DFT results

MoNb3Ni3Ru3W2 (space group P-1) by GGA-PBEsol -> ΔH_f -0.1 eV atom⁻¹
W2B3 (space group Imm2) by PET-OMat-S (machine-learned potential) (remark: without LO-TO splitting) -> highest optical phonon frequency at Γ 802 cm^-1
TaMo5 (space group P2/m), -1% uniaxial strain along [100] by CHGNet 0.3.0 (machine-learned potential) -> lowest q = 0 optical phonon frequency ν_opt (minus sign if imaginary) 56.91 cm^-1
MnFe2Si3 (manganese iron silicide) (space group Cmmm) by MS1 -> magnetization M 0.8 μB per atom
Ca3Cu2O5 (calcium copper oxide) (space group Immm) by BLYP -> average volume per atom 13 Å3/atom
Cu2CdTiS4 (copper cadmium titanium sulfide) (space group I-42m) by GGA-PBEsol -> ΔH_f -0.7 eV atom⁻¹
Al6AsPS4 (space group C2/m), at the lattice parameters of Sc6AsPS4 by PET-MAD-S 1.6 (machine-learned potential) -> lowest q = 0 optical phonon frequency ν_opt (minus sign if imaginary) -28.17 cm^-1
BCNa (space group P6_3/mmc), (0001) in-plane biaxial strain of +3% by r²SCAN -> average volume per atom 10 Å3/atom
intermetallic AgCu2Al2 (space group Cm) by HSE -> ΔH_f -0.1 eV atom⁻¹
WTi3C4 (tungsten titanium carbide) (space group Amm2) by HSE -> lowest q = 0 optical phonon frequency ν_opt (minus sign if imaginary) 131.4 cm^-1
Ti2NbTe2 (space group I4/mmm) by rVV10 (remark: without LO-TO splitting) -> highest optical phonon frequency at Γ 244 cm^-1
intermetallic Hf4PtCu (space group P4/mmm) by HSE -> average volume per atom 19 Å3/atom
Al3As2GaN2 (space group Cm) by GGA-PBEsol -> electronic density of states near the Fermi level (within about 0.2 eV) 0.044 states/eV per atom
Al4GaN2P3 (space group I-4m2), (001) in-plane biaxial strain of -1.6% by SG4 -> lowest q = 0 optical phonon frequency ν_opt (minus sign if imaginary) 77.94 cm^-1
Al3AsGaP3 (space group Pm) by GGA-PBEsol -> G_H 45.48 GPa, VRH Young's modulus 115.2 GPa, Poisson's ratio ν_H in the Hill approximation 0.267, empirically estimated Vickers hardness 6.867 GPa, speed of sound (longitudinal, polycrystalline) 6.737 km s⁻¹
iron dinitride (FeN2) (space group Pnnm) by r²SCAN (remark: doubtful: it relaxed to a cell whose proportions differ from the given one's by over 8%) -> average volume per atom 8 Å3/atom
intermetallic Ta2CuAl (space group I4/mmm) by PET-OMAD-S (machine-learned potential) -> average volume per atom 15 Å3/atom
intermetallic MgHfIrAl (space group F-43m) by GGA-PBEsol -> maximum zone-centre phonon frequency ω_max of the modelled cell 365.1 cm^-1
AgAl5 (space group C2/m) by EAM (force field) -> compression modulus 91 GPa
Sr2BiNbO6 (space group C2/m) by r²SCAN -> hole effective mass m_h* harmonically averaged over directions 0.458 m0
C3NScSn3 (space group Pm) by GGA-PBEsol -> average volume per atom 16 Å3/atom
Zn3S2Te (space group I-4m2), +1.2% biaxial strain in the (001) plane by LDA -> computed energy band gap 1.2 eV
Ta2Ti3Mn (space group R-3m) by HSEsol (remark: without LO-TO splitting) -> highest optical phonon frequency at Γ 359 cm^-1
intermetallic Au2AgIn (space group P4/mmm) by PET-OMAD-S (machine-learned potential) -> lowest q = 0 optical phonon frequency ν_opt (minus sign if imaginary) 49.97 cm^-1